First-principles data

The reaction SiMe3(NEt2) → SiMe3* + NEt2* (SiMe3(NEt2) = (diethylamino)trimethylsilane) on amorphous Al2O3 with 7.2×10¹⁴ OH/cm² (1.11 nm² cell, gas at 10 Pa) was studied in transition-state theory on HSE06-D3(BJ)//r2SCAN+rVV10 (remark: r2SCAN+rVV10 missed its lab check on sticking probabilities; one patch of a glass that a learned potential made; the product can fall back, so it assumes a further step that takes 1 s; the slab has a lower form; with estimated vibrations), where its log10(r_net / s⁻¹) per site at 150 °C, competing reactions neglected equals -10.1, its log10(r_net / s⁻¹) per site at 250 °C, competing reactions neglected equals -8.9, its log10(r_net / s⁻¹) per site at 350 °C, competing reactions neglected equals -9.4 and its log10(r_net / s⁻¹) per site at 450 °C, competing reactions neglected equals -10.4. Within transition-state theory on rev-vdW-DF2//r2SCAN+rVV10, the reaction N-H* + AlMe2(OiPr) → N-AlMe(OiPr)* + CH4 (AlMe2(OiPr) = isopropoxodimethylaluminium) on amorphous Si3N4 film surface with NH2 and NH site densities of 4.3 and 4.3 nm⁻², respectively (1.16 nm² cell, gas at 10 Pa) (remark: this method missed its lab check on sticking probabilities; its edge-sharing tetrahedra may be unusually reactive; one patch of a glass that a learned potential made; the slab has a lower form; with estimated vibrations) is found to have a log10(r_net / s⁻¹) per site at 150 °C, competing reactions neglected of -1.3, a log10(r_net / s⁻¹) per site at 250 °C, competing reactions neglected of 1.1, a log10(r_net / s⁻¹) per site at 350 °C, competing reactions neglected of 0.6 and a log10(r_net / s⁻¹) per site at 450 °C, competing reactions neglected of 0.1.